Computed values

| compound | symmetry | functional | bulk elastic modulus [GPa] |
|---|---|---|---|
| TlGeS3 | #162 | r²SCAN+D3(BJ) | 32 |